Calculated properties

ε-thulium(III) sulfide by r2SCAN meta-GGA -> shear modulus 33 GPa, Young's modulus 87 GPa
copper stannate (P-1), start: HSE06 by spin-polarised G₀W₀@HSE06 (with r²SCAN+U's spin-orbit coupling added) -> band gap by G0W0 from HSE06 with spin-orbit coupling 3.98 eV, splitting of the conduction edge between the spins by G0W0 from HSE06 with spin-orbit coupling 0.00 eV, margin from the conduction edge up to the lowest empty d level by G0W0 from HSE06 with spin-orbit coupling 0.60 eV
GaHfO6Sb (P21/c) by r²SCAN+rVV10 -> density 8.01 g/cm³, energy above competing phases 47 meV/atom, cohesive energy 5.78 eV/atom
As2Se5Zr (C2) by r²SCAN+rVV10 -> density 5.10 g/cm³, cohesive energy 3.82 eV/atom